Relaxed structures from a DFT study of these cases:
- a Si dangling bond (backed by three Si) with Sb in place of the Si near the interface of HfO2 on Si(001)
- a Si dangling bond (backed by three Si) near the interface of HfO2 on Si(001)

They can include metastable forms and reference structures, such as a clean host or a free molecule. Learned potentials proposed many of the starting structures, and made any amorphous part.

A periodic cell (H3Hf39O90SbSi103), relaxed in r2SCAN:
236
Lattice="10.8885 0 0 0 10.8885 0 -0.3885 -0.5417 31.6355" pbc="T T T"
O 1.336 9.348 0.154
O 1.198 4.146 0.268
Si 7.644 8.379 0.377
Si 0.164 10.476 0.395
Si 5.366 10.709 0.423
Si 2.411 3.069 0.534
Si 10.874 5.186 0.645
Si 7.453 3.176 0.727
Si 5.834 4.97 0.716
Si 2.398 8.217 0.679
Si 1.24 1.311 1.67
Si 9.331 9.474 1.687
Si 6.543 1.335 1.834
Si 9.309 4.022 1.919
Si 3.98 4.102 1.919
Si 6.701 6.791 1.888
Si 3.934 9.498 1.871
Si 1.145 6.745 1.96
Si 8.02 -0.022 3.103
Si 10.732 2.6 3.138
Si 2.556 0.013 3.167
Si 5.288 8.122 3.22
Si 10.633 8.149 3.193
Si 5.224 2.655 3.275
Si 2.592 5.44 3.263
Si 8.057 5.469 3.287
Si 9.361 1.301 4.534
Si 1.197 4.013 4.522
Si 1.162 9.521 4.512
Si 6.672 9.514 4.52
Si 3.88 1.314 4.619
Si 6.634 4.061 4.566
Si 3.918 6.802 4.615
Si 9.388 6.802 4.647
Si 5.296 -0.044 5.911
Si 10.705 -0.039 5.917
Si 2.531 2.694 5.945
Si 8.011 2.686 5.898
Si 5.275 5.414 5.945
Si 10.764 5.397 5.921
Si 2.524 8.167 5.91
Si 7.993 8.167 5.938
Si 1.168 1.33 7.282
Si 6.646 1.329 7.281
Si 9.373 4.05 7.26
Si 3.907 4.054 7.306
Si 1.209 6.773 7.297
Si 6.639 6.795 7.283
Si 3.914 9.499 7.265
Si 9.357 9.503 7.309
Si 2.555 -0.024 8.611
Si 10.716 2.701 8.641
Si 8.019 5.427 8.606
Si 5.258 8.134 8.636
Si 7.995 -0.025 8.668
Si 5.282 2.686 8.65
Si 2.563 5.421 8.678
Si 10.717 8.129 8.654
Si 3.89 1.322 9.999
Si 9.367 1.352 10.009
Si 1.184 4.047 10.026
Si 6.663 4.084 9.969
Si 3.939 6.777 10.033
Si 9.36 6.757 10.014
Si 1.217 9.502 9.981
Si 6.603 9.492 10.011
Si -0.127 -0.008 11.332
Si 8.021 2.753 11.34
Si 7.948 8.091 11.349
Si 5.229 -0.034 11.371
Si 2.548 2.679 11.384
Si 5.308 5.396 11.373
Si 10.727 5.414 11.398
Si 2.567 8.154 11.361
Si 6.583 1.429 12.619
Si 9.356 9.494 12.58
Si 3.939 4.031 12.723
Si 1.248 6.772 12.721
Si 1.198 1.329 12.784
Si 9.37 4.064 12.787
Si 6.63 6.729 12.796
Si 3.886 9.489 12.784
Si 7.992 0.049 13.801
Si 10.693 8.145 13.951
Si 5.275 2.696 14.132
Si 2.652 5.42 14.093
Si 5.231 8.091 14.132
Si 2.551 -0.017 14.185
Si -0.12 2.733 14.162
Si 8.001 5.373 14.199
Si 6.688 9.6 15.148
Si 9.233 1.337 15.293
Si 9.469 6.776 15.405
Si 1.096 9.453 15.396
Si 1.326 4.094 15.51
Si 3.967 1.306 15.571
Si 6.604 4.022 15.604
Si 3.953 6.709 15.614
Si 8.116 8.351 16.431
Si 10.318 -0.262 16.545
Si 0.295 5.822 16.721
Si 5.561 -0.014 16.753
Si 7.686 2.299 16.788
Si 2.917 2.968 16.896
Si 5.16 5.205 17.097
Sb 2.062 7.761 17.078
O 9.183 9.496 17.192
O 6.644 1.109 17.327
O 6.985 7.655 17.327
O 4.036 4.029 17.564
O 10.592 0.435 18.015
H 8.39 2.836 17.977
O 5.023 9.891 17.97
O -0.104 5.311 18.195
O 2.354 2.336 18.296
O 5.74 5.76 18.53
Hf 5.983 8.001 19.038
Hf 9.233 10.231 19.303
O 7.724 8.98 19.407
Hf 0.992 1.4 19.463
O 1.666 10.304 19.55
O 3.921 7.881 19.592
Hf 3.67 9.991 19.698
O 10.562 2.826 19.806
O 8.567 6.148 19.849
O 8.081 0.892 19.882
O 4.322 1.055 19.929
O 5.967 3.011 20.025
Hf 10.09 4.844 19.987
Hf 3.935 3.164 20.203
O 10.118 8.739 20.297
Hf 6.82 4.956 20.444
O 2.477 4.556 20.483
O 5.486 9.725 20.619
O 8.489 3.768 20.667
O 10.481 0.371 20.784
Hf 6.241 0.892 20.769
O 6.517 7.133 20.755
O 2.082 1.968 21.072
O 4.811 5.059 21.052
Hf 3.335 6.614 21.143
Hf 8.386 7.852 21.175
Hf 9.205 1.997 21.39
O 0.349 5.279 21.544
Hf 0.857 9.579 21.477
O 1.519 7.645 21.579
O 2.951 10.064 21.632
O 7.623 9.896 21.886
O 7.3 1.936 22.183
O 4.048 2.877 22.238
Hf 1.66 3.809 22.285
O 4.417 7.664 22.338
O 9.139 6.345 22.414
O 6.896 4.944 22.494
O 5.241 0.465 22.643
O -0.228 2.827 22.564
Hf 3.198 0.865 22.742
Hf 5.699 9.11 22.75
O 10.179 8.735 22.845
O 3.034 5.431 22.935
Hf 0.161 6.766 23
Hf 5.016 4.528 23.224
O 7.419 7.965 23.249
O 1.072 -0.247 23.263
O 9.223 0.772 23.394
O 2.04 2.258 23.682
Hf 8.62 9.758 23.718
Hf 7.837 6.011 24.017
Hf 0.211 1.481 24.091
Hf 6.782 1.49 24.094
O 0.864 5.043 24.061
O 1.638 7.732 24.345
O 5.99 3.251 24.405
O 6.676 10.357 24.432
O 3.303 -0.252 24.492
O 5.728 5.995 24.514
O 9.936 6.66 24.838
O 4.971 8.592 24.754
Hf 2.62 5.995 24.951
O 3.666 4.242 25.093
O 8.55 4.422 25.212
Hf 1.661 9.579 25.267
O 0.255 2.863 25.543
O 5.129 1.338 25.59
O 8.869 9.62 25.706
O 0.729 0.402 25.798
O 7.999 1.516 25.762
Hf 10.519 4.807 25.768
O 7.655 7.045 25.843
Hf 4.788 10.276 25.894
Hf 5.678 7.258 26.098
Hf 4.386 2.996 26.409
O 1.414 5.663 26.548
O 3.664 6.835 26.49
Hf 9.413 7.774 26.572
O 0.354 8.709 26.733
Hf 7.802 3.291 26.845
O 3.059 9.49 26.787
O 5.943 4.191 26.895
O 6.235 9.203 27.05
Hf 8.015 -0.132 27.31
O 2.513 2.697 27.345
Hf 0.484 1.829 27.363
O 9.778 3.384 27.358
O 9.896 5.994 27.511
O 4.5 0.328 27.939
O 9.825 0.499 27.866
O 7.1 1.703 28.015
Hf 2.338 6.672 28.12
O 6.123 6.736 28.112
O 8.901 8.901 28.216
O 1.439 0.224 28.552
O 7.831 4.327 28.742
O 3.68 5.293 28.68
Hf -0.064 9.724 28.69
O 4.739 2.955 28.766
Hf 3.13 9.934 28.809
Hf 5.862 4.892 28.88
Hf 10.093 4.629 29.02
O 1.648 8.466 29.002
O 0.535 2.979 29.094
O 6.943 -0.44 29.191
Hf 2.511 3.625 29.157
O 1.204 5.372 29.184
O 4.388 8.448 29.244
Hf 6.371 8.482 29.177
Hf 5.641 1.169 29.278
O 7.495 7.356 30.486
O 10.212 10.241 30.516
O 4.433 -0.03 30.646
O 2.785 2.427 30.737
O 5.366 4.866 30.797
H 7.274 2.297 30.881
O 9.773 5.119 30.915
H 2.662 6.995 31.16
O 6.094 9.018 31.576

A periodic cell (H3Hf39O90SbSi103), relaxed in HSE06:
236
Lattice="10.8885 0 0 0 10.8885 0 -0.3885 -0.5417 31.6355" pbc="T T T"
O 1.343 9.36 0.186
O 1.191 4.143 0.307
Si 7.644 8.397 0.401
Si 0.171 10.486 0.408
Si 5.377 10.725 0.449
Si 2.409 3.077 0.56
Si 5.84 4.975 0.739
Si 10.874 5.192 0.662
Si 2.401 8.23 0.714
Si 7.453 3.187 0.771
Si 1.239 1.319 1.691
Si 9.335 9.487 1.705
Si 6.544 1.344 1.87
Si 9.311 4.038 1.944
Si 3.982 4.11 1.939
Si 6.7 6.804 1.905
Si 3.938 9.515 1.895
Si 1.143 6.752 1.98
Si 8.025 -0.013 3.124
Si 2.556 0.025 3.187
Si 10.733 2.61 3.155
Si 5.288 8.132 3.238
Si 10.631 8.158 3.209
Si 5.221 2.666 3.296
Si 2.593 5.449 3.279
Si 8.055 5.483 3.304
Si 9.361 1.312 4.55
Si 1.198 4.022 4.535
Si 1.161 9.529 4.523
Si 6.673 9.522 4.534
Si 3.877 1.324 4.638
Si 6.632 4.072 4.578
Si 3.917 6.813 4.628
Si 9.386 6.814 4.663
Si 5.296 -0.036 5.92
Si 10.704 -0.031 5.927
Si 8.008 2.696 5.907
Si 10.763 5.405 5.928
Si 2.521 8.176 5.919
Si 2.528 2.703 5.959
Si 5.273 5.423 5.954
Si 7.991 8.176 5.95
Si 1.165 1.338 7.289
Si 6.644 1.338 7.286
Si 3.905 4.063 7.313
Si 9.371 4.058 7.264
Si 1.206 6.781 7.303
Si 6.636 6.802 7.289
Si 3.912 9.507 7.27
Si 9.355 9.512 7.316
Si 2.553 -0.017 8.613
Si 10.712 2.708 8.642
Si 8.016 5.434 8.607
Si 5.255 8.141 8.637
Si 7.991 -0.017 8.671
Si 5.279 2.693 8.653
Si 2.559 5.429 8.681
Si 10.714 8.136 8.656
Si 3.887 1.328 9.997
Si 9.363 1.359 10.008
Si 1.18 4.053 10.023
Si 6.66 4.09 9.967
Si 3.936 6.785 10.032
Si 9.356 6.763 10.012
Si 1.214 9.509 9.979
Si 6.599 9.499 10.009
Si -0.132 -0.002 11.327
Si 8.018 2.759 11.335
Si 7.943 8.096 11.341
Si 5.225 -0.029 11.367
Si 2.542 2.684 11.376
Si 5.304 5.401 11.366
Si 10.723 5.418 11.391
Si 2.563 8.16 11.354
Si 6.58 1.434 12.608
Si 9.35 9.497 12.568
Si 3.934 4.035 12.709
Si 1.244 6.777 12.71
Si 1.192 1.335 12.775
Si 9.367 4.069 12.779
Si 6.626 6.735 12.786
Si 3.88 9.494 12.776
Si 7.986 0.051 13.787
Si 10.687 8.148 13.935
Si 5.269 2.7 14.113
Si 2.644 5.423 14.075
Si 5.225 8.094 14.117
Si 2.543 -0.014 14.171
Si -0.125 2.737 14.15
Si 7.996 5.379 14.186
Si 6.679 9.604 15.134
Si 9.229 1.338 15.276
Si 9.464 6.783 15.391
Si 1.087 9.452 15.378
Si 3.962 1.311 15.548
Si 1.32 4.102 15.493
Si 6.594 4.029 15.579
Si 3.944 6.707 15.591
Si 8.11 8.359 16.416
Si 10.31 -0.263 16.534
Si 5.55 -0.008 16.734
Si 0.291 5.831 16.704
Si 7.674 2.302 16.754
Si 2.912 2.97 16.873
Sb 2.059 7.759 17.043
Si 5.153 5.206 17.078
O 9.175 9.501 17.18
O 6.633 1.119 17.292
O 6.982 7.674 17.317
O 4.03 4.03 17.531
H 8.374 2.838 17.945
O 10.591 0.425 18.004
O 5.011 9.91 17.957
O -0.113 5.323 18.177
O 2.343 2.33 18.263
O 5.734 5.761 18.506
Hf 5.985 8 19.031
Hf 9.234 10.228 19.296
Hf 0.998 1.399 19.448
O 7.73 8.971 19.41
O 1.673 10.309 19.542
O 3.924 7.89 19.586
Hf 3.678 9.996 19.697
O 10.566 2.823 19.798
O 8.082 0.882 19.888
O 4.325 1.062 19.944
O 8.576 6.139 19.861
O 5.968 3.009 20.047
Hf 10.097 4.838 19.972
Hf 3.94 3.169 20.223
O 10.115 8.745 20.3
O 2.486 4.566 20.49
Hf 6.827 4.953 20.455
O 5.492 9.731 20.613
O 8.498 3.764 20.659
O 6.522 7.121 20.738
O 10.488 0.373 20.768
Hf 6.243 0.893 20.778
O 2.09 1.983 21.056
O 4.816 5.059 21.057
Hf 3.341 6.62 21.142
Hf 8.385 7.847 21.172
Hf 9.212 1.995 21.382
O 0.344 5.276 21.539
Hf 0.856 9.579 21.47
O 1.52 7.645 21.578
O 2.946 10.07 21.624
O 7.62 9.885 21.892
O 7.314 1.923 22.194
O 4.041 2.885 22.247
Hf 1.659 3.813 22.283
O 4.424 7.67 22.332
O 9.141 6.353 22.424
O 6.899 4.941 22.502
O 5.239 0.467 22.644
O -0.223 2.821 22.558
Hf 3.193 0.863 22.737
O 10.186 8.738 22.845
Hf 5.703 9.112 22.755
O 3.038 5.442 22.935
Hf 0.161 6.768 22.998
Hf 5.015 4.536 23.228
O 7.421 7.961 23.247
O 1.084 -0.243 23.258
O 9.242 0.759 23.392
O 2.039 2.257 23.671
Hf 8.621 9.755 23.716
Hf 7.842 6.01 24.024
Hf 0.215 1.481 24.087
Hf 6.771 1.489 24.102
O 0.87 5.049 24.061
O 1.636 7.734 24.347
O 5.962 3.242 24.412
O 6.68 10.357 24.425
O 3.313 -0.257 24.489
O 5.743 5.991 24.522
O 9.939 6.652 24.842
O 4.984 8.587 24.761
Hf 2.617 6 24.95
O 3.67 4.255 25.09
O 8.555 4.419 25.226
Hf 1.667 9.584 25.263
O 0.257 2.859 25.544
O 5.132 1.329 25.605
O 8.867 9.611 25.706
O 0.741 0.406 25.791
O 7.99 1.514 25.766
Hf 10.523 4.803 25.772
O 7.663 7.044 25.847
Hf 4.793 10.268 25.897
Hf 5.689 7.253 26.108
Hf 4.396 3.003 26.396
O 1.42 5.663 26.548
O 3.667 6.832 26.491
Hf 9.425 7.772 26.571
O 0.355 8.72 26.729
O 3.065 9.493 26.783
Hf 7.817 3.284 26.865
O 5.955 4.173 26.911
O 6.236 9.188 27.054
Hf 8.031 -0.138 27.317
O 2.531 2.694 27.346
Hf 0.501 1.826 27.361
O 9.796 3.388 27.363
O 9.911 5.992 27.515
O 9.842 0.494 27.863
O 4.518 0.308 27.95
O 7.128 1.692 28.033
Hf 2.348 6.656 28.12
O 6.125 6.726 28.126
O 8.92 8.903 28.214
O 1.451 0.216 28.552
O 7.841 4.32 28.746
O 3.693 5.278 28.683
Hf -0.053 9.723 28.693
O 4.751 2.939 28.781
Hf 3.137 9.926 28.799
Hf 5.867 4.877 28.895
Hf 10.112 4.625 29.026
O 1.659 8.455 28.989
O 0.552 2.975 29.088
O 6.956 -0.453 29.187
Hf 2.526 3.612 29.165
O 1.223 5.358 29.187
Hf 6.373 8.477 29.184
Hf 5.658 1.154 29.281
O 4.396 8.454 29.262
O 7.49 7.375 30.513
O 10.236 10.239 30.524
O 4.465 -0.012 30.67
O 2.776 2.439 30.763
O 5.383 4.846 30.814
H 7.28 2.302 30.93
O 9.793 5.111 30.921
H 2.665 7.011 31.197
O 6.101 9.035 31.614
